DFT results

* N-for-O substitution in amorphous In-Zn oxide with 1 In to every 1 Zn, O site, d(In–O) = 2.08, 2.12, 2.15 Å in the defect-free cell: HSE06 (relaxed in HSE06) (remark: a learned potential made the glass; not checked against measurements, and a related check on crystals missed; one site in one model; may include the glass's own relaxation) transition level below conduction band (0/-1) 0.36 eV, transition level above valence band (0/-1) 1.65 eV
* InGaZnO4 (P2/m), N on O's site next to a vacancy of O, Ga and Zn ordered in rows, charge -1, on the O site with 2 Ga at 1.88 to 2.15 Å and 2 Zn at 1.97 Å and the O site with 2 Ga at 1.90 Å and 2 Zn at 1.99 to 2.34 Å: r²SCAN Bader charge of Zn (one atom 1.5 Å from the defect's centre) 1.13 e, Bader charge of Ga (one atom 1.7 Å from the defect's centre) 1.79 e, Bader charge of Ga (one atom 2.5 Å from the defect's centre) 1.21 e, Bader charge of O (one atom 2.5 Å from the defect's centre) -1.30 e, Bader charge of Zn (one atom 2.6 Å from the defect's centre) 0.99 e, Bader charge of O (one atom 2.6 Å from the defect's centre) -1.30 e
* dipolar dissociation (DD) channel e⁻ + SiOI2 → O⁻ + [SiI2]⁺ + e⁻ (gas phase): CCSD(T)//ωB97X-D3(BJ) (remark: not checked against measurements) thermochemical threshold energy at 0 K 12.78 eV
* the gas-phase dissociative ionization e⁻ + MoMeF → MoF + CH3⁺ + 2 e⁻: B2GP-PLYP-D3(BJ)//ωB97X-D3(BJ) (remark: not checked against measurements) thermochemical threshold energy at 0 K 12.22 eV
* clean TiN (100) facet, reaction WF6 → WF6* (between the inhibitors) at a full inhibitor layer of aniline (bound by aniline → C6H6N* + ½ H2; 4.5 per nm²), less one molecule per cell,, 1.78 nm² of surface per supercell: optB88-vdW//r2SCAN+rVV10 (remark: not checked against measurements) reaction energy (from the separated reactants to the adsorbed products) -2.28 eV
* CH2CHCH2* + O* -> CH2CHCH* + OH* on Ru (0001): harmonic transition-state theory on r2SCAN+rVV10//rev-vdW-DF2 (remark: the same calculation in rev-vdW-DF2 missed its lab check on barriers) log10 of the forward rate constant in s⁻¹ (200 °C, per site at unit coverages) -2.0, log10 of the forward rate constant in s⁻¹ (300 °C, per site at unit coverages) 0.7, log10 of the forward rate constant in s⁻¹ (400 °C, per site at unit coverages) 2.5, log10 of the backward rate constant in s⁻¹ (300 °C, per site at unit coverages) 3.9
* a 4-atom Sn cluster on Ta(110), lowest flat-lying form: r2SCAN+rVV10 shortest Sn-Sn distance within the cluster 3.01 Å, shortest distance to a surface Ta atom 2.84 Å, net Bader charge on the cluster -1.04 e, net Hirshfeld spin moment on the cluster 0.0 μB, adhesion energy against the free cluster frozen in this shape (positive if bound) 10.79 eV
* the aqueous cleavage of the Si-O bond of Si(CH3)3-OSi(OH)3 (a cluster model of a silylated oxide or low-k film) by F⁻, 3 further explicit waters, etchant at 1 mol/L, associative path: ωB97M-V/C-PCM//B3LYP-D4 (remark: this method missed its lab check) Gibbs energy barrier at 25 °C (largest rise from the reactants or any minimum reached first) 86.9 kJ/mol, log10 of the Eyring rate per bond in s⁻¹ (25 °C, 1 mol/L of etchant) -2.4
* surface step NiCl* + H* → Ni* + HCl* on the Ni(111) surface: RPBE//rev-vdW-DF2 (remark: probably too high; only an estimate, as no saddle converged; the top lies below the separated reactants or products) activation barrier from the separately adsorbed reactants 1.32 eV
* dehydrated amorphous SiO2 surface exposing strained silicon atoms and bearing 1.4 free OH groups per square nanometer, O atom (in C5HF6O2; bonded to C) of reacted hexafluoroacetylacetone (enol) (split into C5HF6O2 (on Si) and H (on O)), adsorbate coverage of 0.69 per nm²: r2SCAN ΔSCF on r2SCAN+rVV10 geometries (remark: its lab check passed, but had no case like this; one small patch, and a learned potential made the glass; the surface is metastable, as it has a lower form; other products may be lower) core-level O 1s binding energy (from the vacuum level of the adsorbate-free surface, calibrated to one measured line) 537.86 eV, core-level O 1s binding-energy shift (relative to the substrate's own line) -0.31 eV, initial-state part of the O 1s shift (relative to the substrate's own line) 0.19 eV, final-state (screening) part of the O 1s shift (relative to the substrate's own line) -0.50 eV
* gaseous MoH(CO)4⁺, singlet, cation of: tetracarbonylhydridomolybdenum: ωB97M-V//ωB97X-D3(BJ) electronic energy of the triplet relative to the singlet 0.24 eV
* tetragonal (P42/nmc) ZrO2 with Si on 6.25% of the cation sites and Ti on 6.25% of the cation sites, stress-free, one quasi-random Zr28Si2Ti2O64 cell: r2SCAN+rVV10 (remark: the tetragonal cell is distorted, and is tetragonal only on average; the cell is held, and may deform if free) mean Born effective charge of Si 3.93 e, mean Born effective charge of Zr 5.43 e, mean Born effective charge of Ti 5.37 e, mean Born effective charge of O -2.66 e
* gas-phase electron-impact dissociative ionization TeO2Br2 + e⁻ → Br⁺ + TeO2Br + 2e⁻: PBE0-D3(BJ)//ωB97X-D3(BJ) (remark: not checked against measurements) thermochemical threshold energy at 0 K 13.44 eV
* beta-Si3N4 (P6_3/m), mercury-on-silicon substitution, N↑ − N↓ equivalent to 2 μB at q = 0 and 1 μB at q = -1: r2SCAN + one-dimensional multiphonon theory with HSE06 coupling (remark: the carrier changes its orbital on the way; a real capture probably passes through an excited state; from an extrapolated curve; near or past the s-wave limit, so it only shows fast capture; depends on where the coupling is taken; such values missed their lab check badly, and real capture can be far faster) direct multiphonon capture cross-section at 300 K (hole capture at charge -1) 2.6e-13 cm²
* wurtzite Al0.67Sc0.33N doped with Mg on 12.5% of cation sites and charge-compensated by vacancies on 4.17% of the N sites, unstressed, disorder represented by a single Al26Sc16Mg6N46 quasirandom cell: PBEsol static permittivity perpendicular to c (at fixed strain) 10.47, static permittivity along c (at fixed strain) 16.30
* Si at the Mo(110)/TiN(001) coincidence interface, A = 0.84 nm² per solute, coincidence lattice of 12:10 surface meshes, azimuthal rotation 26.2°, TiN strained by -1.9% and -4.1%: r²SCAN (remark: this method missed its lab check; an idealized interface, with no sites tried inside the TiN; the fracture surfaces are metastable) Rice-Wang change in the work of separation per solute atom (negative if embrittling) (solute on the Mo fracture surface) -0.99 eV, change in the work of separation per area (solute on the Mo fracture surface) -0.19 J/m²
* C2H5 adsorbed on Al/Rh-terminated RhAl(110), slab area 1.01 × 10⁻¹⁴ cm² per cell: optB88-vdW//rev-vdW-DF2 (remark: not checked against measurements; at best metastable in rev-vdW-DF2; a forced packing, past saturation) mean formation energy per adsorbate (11.9 per nm², against CH4(g) and H2(g)) 3.11 eV
* the reaction cyclo[C(CF3)CHC(CF3)OSiO]* → SiOC(CF3)(CHC(CF3)(O))* on Rh(211): RPBE//rev-vdW-DF2 activation barrier from the adsorbed reactant 0.36 eV
* S dopant on the O sublattice at the (21-30)-plane 180° domain wall in wurtzite ZnO, array of kinks spaced 2.5 cells apart on an IDB*, wall moves as the kinks move, defect of charge 0, wall area 89 Å²/defect: r2SCAN+rVV10 (remark: not checked against measurements) barrier for the wall to step through the defect (easier direction) 0.382 eV, barrier for the wall to step through the defect (harder direction) 0.387 eV, highest overall climb for the wall to pass the defect (easier direction) 0.519 eV, highest overall climb for the wall to pass the defect (harder direction) 0.537 eV, barrier for the same area of wall without the defect 0.491 eV
* gaseous nPrNH2, name: propylamine: binary-encounter-Bethe (BEB) theory on Hartree-Fock orbitals with an ωB97M-V threshold (remark: not checked against measurements) total electron-impact ionization cross section at 10 eV 0.0801 Å², total electron-impact ionization cross section at 12 eV 0.340 Å², total electron-impact ionization cross section at 15 eV 1.09 Å², total electron-impact ionization cross section at 20 eV 3.32 Å², total electron-impact ionization cross section at 30 eV 6.85 Å², total electron-impact ionization cross section at 50 eV 9.94 Å²
* organosilicate glass (SiCOH) in porous form (methyl:Si = 2:3, cell formula Si27C18O45H54), reaction Si-O + H2O → Si-OH + H-O of one molecule with one Si-O bond, lowest located in a site search for this bond type: r2SCAN on r2SCAN+rVV10 geometries (remark: barely checked against measurements; the glass is a bond-switching model; probably about 0.2 eV too low, to judge by coupled cluster on molecules) transition-state energy (relative to the free gas and the empty glass) 1.11 eV
* the third transition state in the aqueous cleavage of the Si-O bond of Si(C3H7)(OH)2-OSiH3 (a cluster model of a low-k film or a silane's monolayer) by HF with H3O⁺, 3 further explicit waters, etchant at 1 mol/L, its parts already together, associative path; at this point: Si-O breaks: ωB97M-V/SMD//B3LYP-D4 Si-O Wiberg bond order (bond to the leaving group) 0.20, intrinsic atomic orbital charge on the central Si 1.84 e, intrinsic atomic orbital charge on the leaving O -0.85 e
* the aqueous cleavage of the Al-Sb bond of Al(OH)2(H2O)-SbH2 (a cluster model of AlSb) by H3PO4, 3 further explicit waters, etchant at 1 mol/L, a path on which the metal first binds the new group: PBE0-D3(BJ)/SMD//B3LYP-D4 (remark: this method missed its lab check; the change with temperature is unreliable; the metal has fewer neighbors than in many solids, so may react far more easily than its film; the metal may hold too few waters; ωB97M-V's barriers on metals are below measured ones) log10 of the Eyring rate per bond in s⁻¹ (80 °C, 1 mol/L of etchant) 6.8, log10 of the Eyring rate per bond in s⁻¹ (160 °C, 1 mol/L of etchant) 7.8
* gaseous RuCpH, name: (cyclopentadienyl)hydridoruthenium: binary-encounter-Bethe (BEB) theory on Hartree-Fock orbitals with an ωB97M-V threshold (remark: not checked against measurements; Hartree-Fock's electronic state may differ from DFT's) total electron-impact ionization cross section at 50 eV 16.2 Å², total electron-impact ionization cross section at 70 eV 17.0 Å², total electron-impact ionization cross section at 100 eV 16.5 Å², total electron-impact ionization cross section at 200 eV 13.2 Å², total electron-impact ionization cross section at 500 eV 7.81 Å², total electron-impact ionization cross section at 1000 eV 4.75 Å²